First-principles data

tetragonal MoAlGe2 (space group P42/mnm, No. 136); r2SCAN; magnetization M 0.00 μB per atom
monoclinic Zn2Ga2O5 (space group Cm, No. 8); r2SCAN; magnetization M 0.00 μB per atom